Simulation summary

r2SCAN meta-GGA gives Mo at the Cd position (Mo_Cd) in chalcopyrite SnCdAs₂ (I-42d) (substitution level 1/8) a substitution energy E_sub of 2.15 eV. r2SCAN+D3(BJ) predicts that Al₂InPd₈ (C2/m) has a calculated energy band gap of 0.00 eV. HSE06 hybrid DFT gives In₃Ru (Pnma) a near-Fermi-level density of states (DOS, window half-width ≈ 0.4 eV) of 0.269 states/eV per atom. MACE-MPA-0 (machine-learned potential) predicts that ordered YAgTe₀.₂₅Se₁.₇₅ (P3m1) has a modulus of rigidity (Hill average) of 14.09 GPa, an E_VRH of 39.10 GPa, a highest zone-center phonon frequency of the computed cell of 182.1 cm-1, a Poisson's ratio (Hill) of 0.387, an isotropic aggregate V_P of 3.549 km/s and a transverse sound velocity v_t of the polycrystalline aggregate of 1.523 km/s. BEEF-vdW predicts that Pb at the Sb position (Pb_Sb) (4-fold site) in BiAg₄Sr₂Sb₃ (P-4m2) (substitution level 1/12) (remark: doubtful: it includes the strain energy of another functional's geometry) has a substitution energy E_sub of 0.14 eV. GGA-PBEsol predicts that Hf at the vanadium position (Hf_V) (8-fold site) in Ru₅V₃ (Pbam) (substitution level 1/12) has a substitution energy E_sub of 0.39 eV. PBEsol+DMFT gives Cr at the Co position (Cr_Co) in Heusler GaMnCo₂ (Fm-3m) (substitution level 1/16) a largest lasting magnetic moment of any d shell in the paramagnetic regime of 3.290 Bohr magnetons and a largest instantaneous d-shell magnetic moment of 3.503 Bohr magnetons. HSE06+D3(BJ) gives a sheet of Ta2WMo2S10 (Cm) (1 layer) a calculated energy band gap of 0.00 eV. WC predicts that Ag at the Au position (Ag_Au) in AuNi₄La₂Sb₃ (P-4m2) (substitution level 1/4) (remark: doubtful: it includes the strain energy of another functional's geometry) has a substitution energy E_sub of 0.43 eV. vdW-DF2 predicts that the (010) surface of SnPbSSe (Cm) (12.6-Å-thick slab) has a valence band maximum below the vacuum level of 5.02 eV. r2SCAN meta-GGA gives the (100) surface of Al₂ZrSi (I4/mmm) (9.6-Å-thick slab) a near-Fermi-level density of states (DOS, window half-width ≈ 0.2 eV) of 0.354 states/eV per atom. HISS gives the (11-20) surface of Al4PAsSb2 (P3m1) (8.3 Å film) a calculated energy band gap of 2.04 eV.